Crystal; Space group; Case; Functional; Remark; Highest-frequency Γ mode without LO–TO splitting [cm^-1]
BN; -; sheet, +3% biaxial strain in its plane; rev-vdW-DF2; without LO-TO splitting; 1185
NaCl-type TmSb; -; -; PBEsol; without LO-TO splitting; 141
C16 Zr₂Fe; -; +0.5% uniaxial strain along [100]; PBEsol; without LO-TO splitting; 254
BaPbTi₂O₆; P4/mmm; -; PBEsol; without LO-TO splitting; 686
Pb₃Mg₂S₃Se₂; R3m; -; PET-OMat-S (machine-learned potential); without LO-TO splitting; 301
CuFeSn₂O₆; R3; -; rigid-ion Morse (force field); without LO-TO splitting; 794
GaAlAsSb; P3m1; -1.5% biaxial strain in the (0001) plane, other dimensions held; PBE; without LO-TO splitting; 354
ordered Cd₀.₂₅Hg₀.₇₅Te; P4̄m2; +3% shear strain between [100] and [001]; Stillinger-Weber (force field); without LO-TO splitting; 193
Sc₃YBN₅; R3m; -; PBE; without LO-TO splitting; 691
La₂GaYO₆; R3̄; -; PBE; without LO-TO splitting; 631
MgCdZnTe₃; P3m1; -; PBE; without LO-TO splitting; 256
Pb₂BiNbO₆; Pmm2; -; MACE-MPA-0 (machine-learned potential); without LO-TO splitting; 814